{"compound": "Ca2MoO5", "space_group": "#5", "system": "under biaxial strain of -2.25% in the (001) plane, other dimensions fixed", "method": "DFT (LDA)", "calculated E_g [eV]": 3.02}
{"compound": "N2S7", "space_group": "#2", "method": "HSE06+D3(BJ)", "calculated E_g [eV]": 3.01}